Simulation summary

ordered Ge0.75Si0.25(010) surface (space group Pmm2, orthorhombic), 13.0 Å film, hydrogen-capped | r²SCAN+D3(BJ) | electron affinity 3.63 eV
Y4CSn2 (space group I4/mmm, tetragonal) | SevenNet-l3i5 (machine-learned potential) | VRH shear modulus G 24.15 GPa | VRH Young's modulus 64.45 GPa | elastic stiffness coefficient c11 118.1 GPa | elastic stiffness coefficient c12 28.75 GPa | elastic stiffness coefficient c13 38.37 GPa | elastic stiffness coefficient c33 139.7 GPa
MgAg4Al2(0001) surface (space group R-3m, rhombohedral), 6.9 Å film | r²SCAN | computed band gap Eg 0.00 eV
Y3Cu2Ga7 (space group R-3m, rhombohedral), neutral Ga-site vacancy (6-fold site), 48-atom cell | optB88-vdW | DOS within ~0.4 eV of EF 0.407 states/eV per atom